Within an optimally tuned hybrid (PBE-based, with a spin-orbit correction), SrAg2SiSe4 in I222 is found to have a computed optimally tuned hybrid-functional separation between the lowest direct gap and the fundamental gap of 0.51 eV.
InZnAsTe in Pmm2, no. 25 was studied in an optimally tuned hybrid (PBE-based, with a spin-orbit correction), where its computed optimally tuned hybrid-functional separation between the lowest direct gap and the fundamental gap equals 0.00 eV.
wurtzite BeO in P6₃mc, no. 186 was studied in an optimally tuned hybrid (PBE-based), where its computed optimally tuned hybrid-functional separation between the lowest direct gap and the fundamental gap equals 0.00 eV, its tuned short-range exact-exchange mixing parameter equals 36.7 % and its ⟨r²⟩ − ⟨r⟩² of the Wannier function used for tuning equals 0.81 Å².
Zn₃YP₃ in P6₃/mmc, no. 194 was studied in an optimally tuned hybrid (PBE-based, with a spin-orbit correction), where its computed optimally tuned hybrid-functional separation between the lowest direct gap and the fundamental gap equals 1.10 eV.
Within an optimally tuned hybrid (PBE-based), Mo₂TmNaO₈ in P4/nnc, no. 126 (remark: 4f levels left out) is found to have a computed optimally tuned hybrid-functional separation between the lowest direct gap and the fundamental gap of 0.00 eV, a tuned short-range exact-exchange mixing parameter of 21.9 % and a ⟨r²⟩ − ⟨r⟩² of the Wannier function used for tuning of 1.08 Å².
SiO2 in I-42d was studied in an optimally tuned hybrid (PBE-based), where its computed optimally tuned hybrid-functional separation between the lowest direct gap and the fundamental gap equals 0.00 eV, its tuned short-range exact-exchange mixing parameter equals 39.7 % and its ⟨r²⟩ − ⟨r⟩² of the Wannier function used for tuning equals 1.29 Å².
Within an optimally tuned hybrid (PBE-based, with a spin-orbit correction), RhSc₃O₆ in Ia3̄, no. 206 is found to have a computed optimally tuned hybrid-functional separation between the lowest direct gap and the fundamental gap of 0.00 eV.
GaMg₂AgS₄ in Pmn2₁, no. 31 was studied in an optimally tuned hybrid (PBE-based, with a spin-orbit correction), where its computed optimally tuned hybrid-functional separation between the lowest direct gap and the fundamental gap equals 0.00 eV.